{"formula": "α-cristobalite SiO2 (101) with silanol number α_OH = 4.9 nm⁻² (single silanols)", "case": "C atom (in C7H12NZr; bonded to 3 H and N; one of 2 alike) of the adsorbed product of the step O-Zr(C5H5)(NMe2)2* → O-ZrH(C5H5)(NMe2)* + MeN=CH2 (earlier: ZrCp(NMe2)3 binds at O-H and loses NMe2 as HNMe2), coverage 0.61 per nm²", "xc": "HSE06 ΔSCF on r²SCAN+rVV10 geometries", "remark": "its lab check passed, but had no case like this; the product may have lower forms", "C 1s BE (vs. E_vac of the adsorbate-free surface, one-point calibration to experiment) [eV]": 290.92}